DFT results

Within HSE06, TaInS2 (P-6m2) (+1.2% uniaxial strain along [0001]) is found to have a density of states within about 0.2 eV of the Fermi level of 0.340 states/eV per atom and a mean Fermi velocity of 5.372 10⁵ m/s.

K$_{2}$SnHfSe$_{4}$ (P2/m) was studied in mBEEF, where its formation energy equals -1.2 eV/atom.

Within HSE06, In$_{2}$SiO (R$\bar{3}$m) is found to have a volume of 19 Å³/atom.

Within HSE06, Mn3Pb (Pm-3m) (remark: not the ground state) is found to have a density of states within about 0.2 eV of the Fermi level of 0.532 states/eV per atom, a spin polarisation near the Fermi level of -54.01 % and a largest spin moment on one atom of 4.535 μB.

Within DD-RSH-CAM, Mg$_{2}$CdZn$_{3}$O$_{6}$ (P3m1) is found to have a calculated smallest direct gap of 4.462 eV.

Within HSE06, Pt$_{2}$AgAu$_{5}$ (I4/mmm) is found to have a density of states within about 0.2 eV of the Fermi level of 0.273 states/eV per atom.

V$_{3}$S$_{3}$SeTe$_{2}$ (Cm) (lattice parameters set to Mo$_{3}$S$_{3}$SeTe$_{2}$ values) was studied in HSE06+D3(BJ), where its largest spin moment on one atom equals 1.207 μB.

Within r2SCAN, Cu$_{4}$SnAs$_{10}$ (R3m) is found to have a density of 5.586 g/cm³, a mean distance to the nearest neighbour of 2.376 Å, a lattice constant a of 7.797 Å, a lattice constant c of 19.01 Å and a mean distance from the As site to its first shell of neighbours of 2.396 Å.